1. amorphous Si3N4 with 4.3 NH2 and 4.3 NH per nm², RuO4 adsorbed on a full inhibitor layer of butylamine (bound by BuNH2 → C4H11N*; 1.7 per nm²), 1.16 nm² cell: rev-vdW-DF2//r2SCAN+rVV10 (remark: not checked against measurements; one patch of a glass that a learned potential made; the adsorbed precursor is ionized, so this holds only at about one per cell; the slab has a lower form) E_ads of the molecule (negative = bound) -1.10 eV
2. bare (111) face of copper, HfCl4 adsorbed on a full inhibitor layer of hexafluoroacetylacetone (enol) (bound by Hhfac → C5HO2F6* + ½ H2; 2.7 per nm²), less one molecule per cell,, simulation cell cross-section 1.48 nm²: optB88-vdW//r2SCAN+rVV10 (remark: not checked against measurements) E_ads of the molecule (negative = bound) -0.85 eV
3. a-SiO2 with an OH site density of 4.1 sites/nm², bis(tert-butylimido)bis(dimethylamido)molybdenum adsorbed on a full inhibitor layer of (dimethylamino)trimethylsilane (bound by SiMe3(NMe2) + H* → SiC3H9* + C2H7N; 2.8 per nm²), simulation cell cross-section 1.45 nm²: ωB97M-V//r2SCAN+rVV10 (remark: not checked against measurements; one patch of a glass that a learned potential made; the slab has a lower form) E_ads of the molecule (negative = bound) -0.83 eV
4. bare (0001) face of ruthenium, MoO2Cl2 adsorbed on a full inhibitor layer of (dimethylamino)trimethylsilane (bound by SiMe3(NMe2) → SiC5H14N* + ½ H2; 1.9 per nm²), less one molecule per cell,, simulation cell cross-section 1.57 nm²: rev-vdW-DF2//r2SCAN+rVV10 (remark: not checked against measurements) E_ads of the molecule (negative = bound) -3.08 eV
5. bare (110) face of tungsten, HfI4 adsorbed on a full inhibitor layer of butanethiol (bound by BuSH → C4H9* + S* + ½ H2; 2.7 per nm²), simulation cell cross-section 1.48 nm²: optB88-vdW//r2SCAN+rVV10 (remark: not checked against measurements) E_ads of the molecule (negative = bound) -0.98 eV
6. a-HfO2 with an OH site density of 6.7 sites/nm², tetrakis(dimethylamido)hafnium adsorbed on a full inhibitor layer of pyrrole (bound by pyrrole + OH* → C4H4N* + H2O; 3.3 per nm²), less one molecule per cell,, simulation cell cross-section 1.19 nm²: rev-vdW-DF2//r2SCAN+rVV10 (remark: not checked against measurements; one patch of a glass that a learned potential made) E_ads of the molecule (negative = bound) -0.92 eV
7. bare TiN(100), tetraisopropoxohafnium adsorbed, 1.78 nm² cell: r2SCAN+rVV10 (remark: not checked against measurements) E_ads of the molecule (negative = bound) -4.10 eV
8. a-Al2O3 with an OH site density of 7.2 sites/nm², Mo(CO)6 adsorbed on a full inhibitor layer of hexafluoroacetylacetone (enol) (bound by Hhfac + OH* → C5HO2F6* + H2O; 2.7 per nm²), simulation cell cross-section 1.11 nm²: HSE06-D3(BJ)//r2SCAN+rVV10 (remark: not checked against measurements; one patch of a glass that a learned potential made; the slab has a lower form) E_ads of the molecule (negative = bound) -0.44 eV
9. bare (110) face of molybdenum, HfI4 adsorbed, simulation cell cross-section 1.12 nm²: RPBE//r2SCAN+rVV10 (remark: not checked against measurements) E_ads of the molecule (negative = bound) -2.91 eV
10. hydroxylated m-ZrO2(-111) surface (4.5 bridging OH/nm²), MoO2Cl2 adsorbed on a full inhibitor layer of acetic acid (bound by AcOH + OH* → C2H3O2* + H2O; 4.5 per nm²), simulation cell cross-section 1.33 nm²: optB88-vdW//r2SCAN+rVV10 (remark: not checked against measurements; includes a rearrangement of the surface) E_ads of the molecule (negative = bound) -1.61 eV
11. a-Ta2O5 with an OH site density of 4.7 sites/nm², tetrakis(dimethylamido)hafnium adsorbed on a full inhibitor layer of ethanol (bound by EtOH + OH* → C2H5O* + H2O; 4.7 per nm²), less one molecule per cell,, simulation cell cross-section 1.27 nm²: ωB97M-V//r2SCAN+rVV10 (remark: not checked against measurements; one patch of a glass that a learned potential made; the slab has a lower form) E_ads of the molecule (negative = bound) -2.24 eV